Simulation summary

Task: estimate the DFT-HSE06 result for a two-dimensional structure of MoSSe (biaxially strained in plane by +1%) (remark: doubtful).
Answer: electron affinity (EA) 4.55 eV

Task: estimate the DFT-HSE06 result for a two-dimensional structure of WS2 (tungsten(IV) sulfide) (biaxially strained in plane by +1%).
Answer: electron affinity (EA) 4.00 eV

Q: What does DFT (LDA) give for a two-dimensional structure of Sn3Se5S?
A: The electron affinity (EA) is 5.56 eV.

Q: What does DFT-PBE give for a two-dimensional structure of Sn3GeS8 (+2% uniaxial strain along the shortest lattice vector)?
A: The electron affinity (EA) is 5.92 eV.

Q: What does DFT-HSE06 give for a sheet of HfTiSe6 (remark: doubtful)?
A: The electron affinity (EA) is 5.30 eV.

Task: estimate the DFT-PBEsol result for a sheet of PbSeO3.
Answer: electron affinity (EA) 5.25 eV

Q: What does DFT (LDA) give for a two-dimensional structure of CdCl2 (cadmium dichloride)?
A: The electron affinity (EA) is 4.29 eV.

Q: What does DFT-HSE06 give for a two-dimensional structure of GeBi2STe3 (uniaxially strained in-plane by +1.5%, normal to a shortest lattice vector) (remark: doubtful)?
A: The electron affinity (EA) is 5.06 eV.